Computed values

Q: What does PBEsol+DMFT give for tetragonal copper monoxide (CuO) (No. 131)?
A: The maximum dynamically screened moment of a d shell in the paramagnetic state is 0.831 Bohr magnetons and the maximum instantaneous local moment of a d shell is 0.937 Bohr magnetons.

Task: estimate the PBEsol+DMFT result for TaTiCo6 (Pmm2) (-1% biaxial strain in the (001) plane).
Answer: maximum dynamically screened moment of a d shell in the paramagnetic state 0.348 Bohr magnetons, maximum instantaneous local moment of a d shell 1.616 Bohr magnetons and mass enhancement m*/m 1.578

Q: What does PBEsol+DMFT give for rhombohedral Co$_3$Se$_6$V (No. 148)?
A: The maximum dynamically screened moment of a d shell in the paramagnetic state is 1.784 Bohr magnetons and the maximum instantaneous local moment of a d shell is 2.324 Bohr magnetons.

Q: What does PBEsol+DMFT give for rhombohedral La$_2$Pd$_9$Sr (No. 166) (P = 4 GPa)?
A: The maximum dynamically screened moment of a d shell in the paramagnetic state is 0.016 Bohr magnetons, the maximum instantaneous local moment of a d shell is 0.700 Bohr magnetons and the mass enhancement m*/m is 1.017.

Task: estimate the PBEsol+DMFT result for DyCo3B2 (P6/mmm).
Answer: maximum dynamically screened moment of a d shell in the paramagnetic state 0.126 Bohr magnetons, maximum instantaneous local moment of a d shell 1.415 Bohr magnetons and mass enhancement m*/m 1.298

Q: What does PBEsol+DMFT give for tetragonal Br$_5$Cs$_2$MoO (No. 107)?
A: The maximum dynamically screened moment of a d shell in the paramagnetic state is 0.947 Bohr magnetons and the maximum instantaneous local moment of a d shell is 1.769 Bohr magnetons.

Q: What does PBEsol+DMFT give for trigonal OPb$_2$Ti$_6$ (No. 164)?
A: The maximum dynamically screened moment of a d shell in the paramagnetic state is 0.302 Bohr magnetons, the maximum instantaneous local moment of a d shell is 1.674 Bohr magnetons and the mass enhancement m*/m is 1.374.

Q: What does PBEsol+DMFT give for MnB4 (Pnnm) (+1.5% uniaxial strain along [001])?
A: The maximum dynamically screened moment of a d shell in the paramagnetic state is 0.464 Bohr magnetons, the maximum instantaneous local moment of a d shell is 1.796 Bohr magnetons and the mass enhancement m*/m is 1.981.

Task: estimate the PBEsol+DMFT result for CoMnYGe₂ (I4̄m2, #119).
Answer: maximum dynamically screened moment of a d shell in the paramagnetic state 2.328 Bohr magnetons and maximum instantaneous local moment of a d shell 2.816 Bohr magnetons

Q: What does PBEsol+DMFT give for Cr8Co (I4/mmm) (+1.5% biaxial strain in the (001) plane)?
A: The maximum dynamically screened moment of a d shell in the paramagnetic state is 0.897 Bohr magnetons, the maximum instantaneous local moment of a d shell is 2.004 Bohr magnetons and the mass enhancement m*/m is 1.766.

Q: What does PBEsol+DMFT give for monoclinic CFe$_2$Ge$_2$LuY (No. 8)?
A: The maximum dynamically screened moment of a d shell in the paramagnetic state is 0.202 Bohr magnetons, the maximum instantaneous local moment of a d shell is 1.738 Bohr magnetons and the mass enhancement m*/m is 1.232.

Q: What does PBEsol+DMFT give for rhombohedral Pd$_3$Rh$_2$ (No. 166)?
A: The maximum dynamically screened moment of a d shell in the paramagnetic state is 0.204 Bohr magnetons, the maximum instantaneous local moment of a d shell is 1.352 Bohr magnetons and the mass enhancement m*/m is 1.235.